Calculated properties

When manganese aluminum (Pm-3m, cubic) is calculated with optB86b-vdW, the computed E_gap is 0.0 eV.

When the (11-20) facet of SrNiAl2 (R-3m, rhombohedral) (10.4 Å thick film) is calculated with PBEsol, the computed E_gap is 0.0 eV.

When the (11-20) facet of Np2NSb (R-3m, rhombohedral) (8.3 Å thick film) is calculated with LDA, the computed E_gap is 0.0 eV.

We ran r2SCAN on the (10-10) facet of Zr2MoB6 (P6/mmm, hexagonal) (4.6 Å thick film) and found that its computed E_gap is 0.0 eV.

We ran HSE06 on Mg4CoRh3Si2 (Amm2, orthorhombic) and found that its computed E_gap is 0.0 eV.

When the (100) facet of SrPd4In6 (I-42m, tetragonal) (10.5 Å thick film) is calculated with WC, the computed E_gap is 0.0 eV.

When the (11-20) facet of MoRhCo2 (P3m1, trigonal) (4.0 Å thick film) is calculated with PBEsol, the computed E_gap is 0.0 eV.

When the (010) surface of La5FeAg2 (Pbam) (18.3 Å film) is calculated with PBEsol+DMFT, the computed E_gap is 0.0 eV.

When ordered Ba0.375Sr0.625S (Amm2, orthorhombic) is calculated with HSE06, the computed E_gap is 2.8 eV.

We ran HISS on the (10-10) facet of TaNiSi (P-62m, hexagonal) (21.2 Å thick film) and found that its computed E_gap is 0.0 eV.

We ran r2SCAN+D3(BJ) on the (010) surface of NaBH3 (P-1) (12.7 Å film) and found that its computed E_gap is 4.6 eV.

We ran HSE06 on the (11-20) facet of Ce2N2Se (P-3m1, trigonal) (5.8 Å thick film) and found that its computed E_gap is 2.1 eV.

We ran DD-r2SCANH on tetragonal strontium hafnium oxide and found that its computed E_gap is 6.6 eV. As measured, SrHfO3 (cubic perovskite, Pm-3m) has a band gap of 6.1 eV.

When the (110) surface of Sc2IrPt (P4/mmm) (9.1 Å film) is calculated with HISS, the computed E_gap is 0.0 eV.

When the (100) surface of PtAu3In2 (C2/m) (6.3 Å film) is calculated with PBEsol, the computed E_gap is 0.0 eV.

When the (100) facet of MgPb2Sn2Se5 (Imm2, orthorhombic) (8.3 Å thick film) is calculated with r2SCAN, the computed E_gap is 1.3 eV.

We ran BLYP on CaCu2Zn2 (I4/mmm) and found that its computed E_gap is 0.0 eV.

We ran r2SCAN on the (010) facet of ordered InP0.5As0.5 (Pmn2_1, orthorhombic) (17.0 Å thick film) and found that its computed E_gap is 1.0 eV.

We ran r2SCAN on the (010) facet of LaCoC2 (Cc, monoclinic) (10.8 Å thick film) (remark: doubtful: the gap is so narrow that the bands may be crossed or inverted) and found that its computed E_gap is 0.1 eV.

When the (010) facet of Ga2SSe2 (Cm, monoclinic) (9.4 Å thick film) is calculated with HSE12s, the computed E_gap is 2.9 eV.

We ran PBEsol+DMFT on the (010) facet of MnRhP (Pnma, orthorhombic) (5.4 Å thick film) and found that its computed E_gap is 0.0 eV.

We ran vdW-DF-C09 on RhCu4Al5 (P4/m, tetragonal) and found that its computed E_gap is 0.0 eV.

When the (110) surface of MgVRu2 (P4/mmm) (4.2 Å film) is calculated with HSE06, the computed E_gap is 0.0 eV.

When the (001) facet of Ni6Cu5Al (Immm, orthorhombic) (5.3 Å thick film) is calculated with HSE06, the computed E_gap is 0.0 eV.